Calculated properties

r²SCAN on r²SCAN+rVV10 geometries gives a free-standing (100) film of 6 cation layers cut from β (C2/m) Ga2O3 (indexed on a 12.2 × 3.0 × 5.8 Å cell, 2×1 cell, with 2 × (O replaced by 2 F) on each face per 35 Å² cell) (remark: not checked against measurements) a γ_surf (mean of both faces, relative to the crystal and free HF and H2O at 0 K) of 0.17 J/m^2, an energy relative to the bulk β (C2/m) phase and free HF and H2O at 0 K of 32.0 meV per cation, a total-energy change per oxygen atom of the bare film replaced by 2 F, with uptake of HF and release of H2O (exothermic if negative) of -0.552 eV and a magnitude of the vacuum-level step across the film of 0.00 eV.

r2SCAN meta-GGA predicts that a Ga atom (bonded to 4 O at 1.81 to 1.87 Å) in amorphous Ga-Zn oxide (Ga:Zn = 5:1) (defect-free, quenched sample 1) (remark: such values missed their lab check; a learned potential made the glass; the sign means little, as η is near 1) has a ⁷¹Ga quadrupolar coupling constant C_Q of -11.0 MHz and a η_Q of 0.90.

DD-r²SCAN gives a substitutional Pb impurity at the Hf site in monoclinic HfO2 (net spin 1 μB at charge +1 and 0 μB at charge 0) (remark: such values missed their lab check) a classical (Franck-Condon) emission energy for radiative electron capture at charge +1 of 4.59 eV.

r²SCAN+rVV10 predicts that the reaction HfCl4 → HfCl3* + Cl* (dissociative adsorption) on bare Mo(110) (1.12 nm² cell) has a zero-point vibrational contribution to the activation energy out of the adsorbed precursor state of 0.00 eV, a zero-point vibrational energy (ZPVE) correction to the TS energy, relative to the separated reactants of 0.01 eV, a zero-point correction to E_ads before reaction of 0.02 eV and a ΔZPE of reaction (separated reactants → product) of 0.01 eV.

r²SCAN+rVV10 predicts that the etch step (*N)2(*NH)SiBr + HF(g) + H2O(g) → (*N)2(*NH)SiF + HBr(g) + H2O(g) (HF replacing Br, with H2O as the proton's relay) on β-Si3N4(0001) with 6.0 NH2 and 6.0 NH per nm² (1.50 nm² cell) has an energy of the highest occupied state of the initial slab, referenced to vacuum of -4.57 eV, a lowest unoccupied level of the slab relative to the vacuum level before reaction of -0.64 eV, an E_HOMO − E_vac of the slab (after the step, any gaseous product desorbed) of -4.51 eV and a slab LUMO energy vs. vacuum after reaction, with any gas-phase product removed of -0.61 eV.

PBEsol on r²SCAN geometries gives P substituting for W at the unstable stacking fault for 1/2[11-1] slip on (112) in cubic W (space group Im-3m) (remark: not checked against measurements) a segregation energy at the site closest to the fault plane (negative = bound) of -1.651 eV.

detailed balance with unit sticking on optB88-vdW//rev-vdW-DF2 predicts that CH3CH2CH3 adsorbed on the (111) facet of NiSi2 with Si as the terminating layer (remark: the same calculation in rev-vdW-DF2 missed its lab check on binding energies) has a log10 k_des(200 °C) in s⁻¹ of 11.8, a log10 k_des(300 °C) in s⁻¹ of 12.3 and a log10 k_des(400 °C) in s⁻¹ of 12.6.

r²SCAN+rVV10 predicts that one W atom on free-standing graphene with a 21.8° tilt boundary of pentagons and heptagons (where it lands) (remark: this method missed its lab check) has a distance of the atom from the monolayer mid-plane of 2.03 angstrom.

scalar-relativistic Hartree-Fock gives the Ru + Ag system (two neutral atoms in free space) (lowest electronic state found, classical scattering by the repulsive part of the potential, by centre-of-mass energy) (remark: not checked against measurements) a momentum transfer cross-section σ_mt at a collision energy of 100 eV of 5.00 Å², a momentum transfer cross-section σ_mt at a collision energy of 300 eV of 3.15 Å², a momentum transfer cross-section σ_mt at a collision energy of 1000 eV of 1.82 Å² and a momentum transfer cross-section σ_mt at a collision energy of 3000 eV of 1.01 Å².

CCSD(T)//ωB97X-D3(BJ) predicts that the gas-phase ion-pair formation e⁻ + SnMe3 → SnMe2⁺ + CH3⁻ + e⁻ (remark: not checked against measurements) has an E_th (thermochemical, 0 K) of 9.35 eV.

rev-vdW-DF2 gives the formation of cyclo[CH(Si)CHCHCHCH]* and Cl* from cyclo[CH(SiCl)CHCHCHCH]* on the Si termination of MnP-type RhSi(011) (lattice constants b < a < c) (remark: not checked against measurements) a ΔE_rxn (species adsorbed separately) of 0.20 eV.

PBE0-D3(BJ)//ωB97X-D3(BJ) predicts that the gas-phase ion-pair formation e⁻ + Rh(Me-amd)(CO)2 → Rh(Me-amd)(CO)⁻ + CO⁺ + e⁻ (Me-amd: N,N'-dimethylacetamidinato) (remark: not checked against measurements) has an E_th (thermochemical, 0 K) of 15.17 eV.

a collision-limit estimate on PBE0-D3(BJ) gives the gas-phase reaction BMe2(iBu) → BMe2 + iBu (remark: not checked against measurements) a log10 of an upper bound on the high-pressure rate constant in s⁻¹ at 200 °C of -24.5, a log10 of an upper bound on the high-pressure rate constant in s⁻¹ at 300 °C of -16.7 and a log10 of an upper bound on the high-pressure rate constant in s⁻¹ at 400 °C of -11.2.

HSE06 hybrid DFT gives orthorhombic LaNiSn (space group Pnma) (r2SCAN structure, axes b < c < a) a ballistic-limit conductance per cross-sectional area, current crossing the (001) plane of 0.250 ×10¹⁵ S/m², a ballistic-limit conductance per cross-sectional area, current crossing the (100) plane of 0.357 ×10¹⁵ S/m², a ballistic-limit conductance per cross-sectional area, current crossing the (010) plane of 0.362 ×10¹⁵ S/m², a ballistic-limit conductance per cross-sectional area, current crossing the (110) plane of 0.349 ×10¹⁵ S/m², a ballistic-limit conductance per cross-sectional area, current crossing the (101) plane of 0.318 ×10¹⁵ S/m² and a ballistic-limit conductance per cross-sectional area, current crossing the (011) plane of 0.329 ×10¹⁵ S/m².

HSE06-D3(BJ)//r²SCAN+rVV10 with a ωB97M-V cluster correction gives the reaction AsH3(g) + Cl* → AsH2* + HCl(g) (exchange with a surface group; the two bonds swap partners) at a surface Si atom on (110)-oriented Si surface capped with Cl atoms (1.25 nm² cell) (remark: not checked against measurements; includes the strain of a crowded layer) a forward barrier from the adsorbed state of 3.32 eV and a ΔE‡ relative to separated reactants of 3.14 eV.

r²SCAN+rVV10 gives Rh single atom + V_S(top) in free-standing 1H-MoS2 monolayer (remark: not checked against measurements) an energy barrier for penetration through the sheet from above, measured from the landing site of 4.95 eV and a penetration barrier from below, relative to the landing site of 3.27 eV.